First-principles data

Q: What does PBE give for Ca4SbAsSe (space group P3m1) (remark: doubtful: it includes the strain energy of another functional's geometry)?
A: The formation energy referenced to the P-6m2 phases of Ca$_{4}$Sb$_{2}$Se and Ca$_{4}$As$_{2}$Se is 0.357 meV/atom.